Calculated properties

When a regular Si-Si bond near the interface of SiO2 on Si0.75Ge0.25(001) strained to Si (1.6 Å into the Si0.75Ge0.25 from interface 1, total charge 0, reaction: Si-Si + HF → Si-F + H-Si) is calculated with RPBE + transition-state theory with a kT/h prefactor (remark: one path at one site in one model; not checked against measurements), the log10 of the zero-point-corrected forward rate per second (at 125 °C) is -9.8 and the log10 of the zero-point-corrected forward rate per second (at 400 °C) is -0.3.
When a near-interface N dangling bond with two N-Si back bonds in a nitrided-SiO2/Si(001) stack (1.9 Å into the amorphous SiO2 from interface 2, total charge 0, reaction: N-H + H′2 → N-H′ + HH′) is calculated with r2SCAN + transition-state theory with a kT/h prefactor (remark: one path at one site in one model; the same calculation in HSE06 missed its lab check), the log10 of the zero-point-corrected forward rate per second (at 125 °C) is -31.8, the log10 of the zero-point-corrected forward rate per second (at 400 °C) is -13.3, the log10 of the zero-point-corrected reverse rate per second (at 125 °C) is -31.8 and the log10 of the zero-point-corrected reverse rate per second (at 400 °C) is -13.3.